Computed values

| Compound | Theory | Remark | Upper-limit log10 k (k in s⁻¹) at 300 °C with 100 Pa of N$_{2}$ as bath gas |
|---|---|---|---|
| gas-phase reaction Al(CH3)ClI → Al(CH3)I + Cl | a collision-limit estimate on ωB97M(2)//PBE0-D3(BJ) with Lindemann falloff | not checked against measurements | -28.4 |
| the gas-phase reaction IrF3 → IrF2 + F | a collision-limit estimate on CCSD(T)//PBE0-D3(BJ) with Lindemann falloff | not checked against measurements; the program warned about an electronic state | -13.7 |
| the gas-phase reaction BHCl2 → BCl2 + H | a collision-limit estimate on PBE0-D3(BJ) with Lindemann falloff | not checked against measurements | -25.6 |
| the gas-phase reaction IrCp(CO)2 → IrCp(CO) + CO | a collision-limit estimate on ωB97M(2)//PBE0-D3(BJ) with Lindemann falloff | not checked against measurements; a ground state's spin is unsure; the products need a change of spin | -8.3 |
| gas-phase reaction NH2CH2CH2NH2 → 2 CH2NH2 | a collision-limit estimate on ωB97M(2)//PBE0-D3(BJ) with Lindemann falloff | not checked against measurements | -9.7 |
| gas-phase reaction CH3NCO → CH3N + CO | a collision-limit estimate on CCSD(T)//PBE0-D3(BJ) with Lindemann falloff | not checked against measurements; the products need a change of spin | -11.6 |
| gas-phase reaction SiF(CH3)3 → SiF(CH2)(CH3)2 + H | a collision-limit estimate on r²SCAN-D4//PBE0-D3(BJ) with Lindemann falloff | not checked against measurements | -19.4 |
| the gas-phase reaction Al(EtCp)(CH3)2 → Al(CH3)2 + EtCp | a collision-limit estimate on r²SCAN-D4//PBE0-D3(BJ) with Lindemann falloff | not checked against measurements | -8.4 |
| gas-phase reaction CuO → Cu + O | a collision-limit estimate on ωB97M(2)//PBE0-D3(BJ) with Lindemann falloff | not checked against measurements | -18.7 |
| the gas-phase reaction AlH(CH3)Br → AlHBr + CH3 | a collision-limit estimate on PBE0-D3(BJ) with Lindemann falloff | not checked against measurements | -13.1 |
| gas-phase reaction Al(CH3CH(CH3)O)I2 → Al(CH3CHO)I2 + CH3 | a collision-limit estimate on PBE0-D3(BJ) with Lindemann falloff | not checked against measurements | -12.5 |
| the gas-phase reaction NbBr4 → NbBr3 + Br | a collision-limit estimate on PBE0-D3(BJ) with Lindemann falloff | not checked against measurements | -14.5 |
| gas-phase reaction TaI3 → TaI2 + I | a collision-limit estimate on ωB97M-V//PBE0-D3(BJ) with Lindemann falloff | not checked against measurements; a ground state's spin is unsure | -14.5 |
| gas-phase reaction Al(CH2CHCH2)I2 → AlI2 + CH2CHCH2 | a collision-limit estimate on PBE0-D3(BJ) with Lindemann falloff | not checked against measurements | -4.1 |
| gas-phase reaction Zr(N(CH3)2)4 → Zr(CH3NCH2)(N(CH3)2)2 + HN(CH3)2 | transition-state theory on r²SCAN-D4//PBE0-D3(BJ) with Lindemann falloff | the same calculation in ωB97M-V missed its lab check on main-group rates; the saddle lies below the separated products | -2.7 |
| gas-phase reaction SiH3Cl → SiH2Cl + H | a collision-limit estimate on CCSD(T)//PBE0-D3(BJ) with Lindemann falloff | not checked against measurements | -20.9 |